Compound  Space group  Case  Functional  Remark  Result
Ti2VCN2  I4/mmm  -  GGA-PBEsol  -  minimum optical phonon frequency ω_min at the Γ point (imaginary modes negative) 229.0 cm^-1
K2BaCd2Te4 (010) surface  C2/m  d_slab = 9.2 Å  PBEsol+D3(BJ)  -  ionization energy 3.6 eV
Mg5Ta3N8  R-3m  neutral N vacancy (next to 3 Mg and 3 Ta), 32-atom cell, from the pure elements  HSE  doubtful: it includes the strain energy of another functional's geometry  E_f 3.6 eV
Ti3V2C5  C2/m  -  HSE  -  density of states N(E) averaged over approximately E_F ± 0.2 eV 0.252 states/eV per atom